Crystal  Space group  System  Method  Remark  Result
gaseous LaCl  -  name: lanthanum monochloride  ωB97M-V//ωB97X-D3(BJ)  a ground state's spin is unsure; spin-contaminated  triplet energy relative to the singlet (without ZPE) 0.17 eV
a-SiO2 with a surface OH coverage of 4.1 per nm²  -  reaction [C2H3O2]* + WCl5 → Cl* + [C2H3O2]WCl4 at a full inhibitor layer of acetic acid (bound by AcOH + OH* → C2H3O2* + H2O; 3.4 per nm²), 10 Pa gas pressure, 1.45 nm² cell  transition-state theory on rev-vdW-DF2//r2SCAN+rVV10  not checked against measurements; an unconfirmed saddle; one patch of a glass that a learned potential made; the slab has a lower form; with estimated vibrations  Arrhenius activation energy of the reaction from the adsorbed state at 400 °C 1.76 eV; log10(k/s⁻¹) from the adsorbed state at 400 °C 0.1; log kb (base 10, backward reaction, s⁻¹) at 400 °C 1.2; log10 of the reaction probability per impingement at T = 400 °C -9.7
ZrO2 in the polar orthorhombic Pca2_1 phase  -  (001) growth plane, -3% biaxial strain  HSE06 on r2SCAN+rVV10 geometries  not checked against measurements  theoretical electronic band gap 5.4 eV
CF2 adsorbed on the clean α-MoO3(010) surface  -  adsorbed without dissociation, 0.77/nm²  r2SCAN+rVV10  not checked against measurements; electrons probably enter the slab's conduction band, so it's sensitive to the cell and method  Ead (negative values indicate attraction to the surface) -2.34 eV
monoclinic HfO2  -  vanadium on the hafnium site, lowest-energy configuration for each charge state  hybrid DFT (HSE06)  not checked against measurements  V_rel (q = -1, EF = VBM) -2.9 Å³; V_rel (q = -1, EF = CBM) -3.0 Å³
L12 NbZn3  Pm-3m  -  r2SCAN + Boltzmann transport  this method missed its lab check  electron mean free path at 295 K, ρλ/ρph 13.0 nm; current-weighted mean electron scattering length λ_mfp at 295 K 14.0 nm
gas-phase protolysis Rh(C2H4)2(acac) + CH3OH → Rh(C2H4)2(CH3O) + Hacac  -  Hacac: acetylacetone (enol), acac: acetylacetonate  collision-limit rate theory on PBE0-D3(BJ)//ωB97X-D3(BJ)  the same calculation in ωB97M-V missed its lab check on rates; no saddle was found, and the real rate may be far lower  log10 k∞ at 100 °C (upper limit, k∞ in cm³ molecule⁻¹ s⁻¹) -25.0; log10 k∞ at 200 °C (upper limit, k∞ in cm³ molecule⁻¹ s⁻¹) -21.3; log10 k∞ at 300 °C (upper limit, k∞ in cm³ molecule⁻¹ s⁻¹) -18.8; log10 k∞ at 400 °C (upper limit, k∞ in cm³ molecule⁻¹ s⁻¹) -17.1
Ti(OiPr)4 adsorbed on Ru(0001), with a quarter layer of O in hcp hollows (2×2)  -  coverage 0.57 per nm², intact  r2SCAN+rVV10  -  shortest O-Ru bond length between adsorbate and surface 2.10 angstrom; shortest Ti-O bond length between adsorbate and surface 2.02 angstrom; shortest H-Ru bond length between adsorbate and surface 1.93 angstrom; maximum adsorption-induced Ti–O bond length change 0.229 angstrom; maximum adsorption-induced C–H bond length change 0.061 angstrom; maximum adsorption-induced C–O bond length change -0.042 angstrom
Al(CH3)2_ad on the NiAl(110) facet terminated by both Al and Ni and already bearing Cl adatoms at an areal density of 7.5 nm⁻²  -  periodic surface cell of 0.94 square nanometres  rev-vdW-DF2  this method missed its lab check on clean surfaces; the layer rearranges into a higher form than its reference, and a lower one may exist  formation energy (reference species: Al(s), CH4(g), H2(g)) 0.25 eV; coverage-induced change in adsorption energy from the clean surface (positive if weaker) 0.04 eV
zinc-blende InP  F-43m  Si on In's site next to a vacancy of In, charge -2, Cs symmetry, local vibrational mode: the 4th highest of 6 found about its light atoms, mostly of atoms other than the defect's Si, in a phonon gap  DFT (r2SCAN)  further local modes may be missing  fraction of the mode's kinetic energy on a P atom 2.33 Å from the defect's Si atom 0.04
amorphous InGaZnO4 (a-InGaZnO4)  -  O atom (bonded to 1 Ga and 2 Zn; to 1 In, 1 Ga and 2 Zn without the defect; 3.58 Å from the defect) at interstitial H (charge -1; as H on metal; nearest metals Zn at 1.7 Å, Zn at 1.8 Å, Ga at 3.0 Å, Ga at 3.0 Å and Zn at 3.2 Å)  HSE06 on r2SCAN geometries  such values missed their lab check; a learned potential made the glass; usually not the lowest form at this charge; the sign means little, as η is near 1  ¹⁷O NMR quadrupolar coupling parameter C_Q -2.53 MHz
fluorinated α-Al2O3(0001) with 15.3 F/nm²  -  reaction Al* + 3 F* + 3 Zn(C2H5)2(g) → Al vacancy + Al(C2H5)3(g) + 3 ZnF(C2H5)(g) at a top Al atom (originally bonded to 3 O and 3 F), in-plane supercell area: 1.37 nm2  r2SCAN+rVV10  this method missed its lab check on which materials etch  energy change of the overall reaction per etched atom 7.17 eV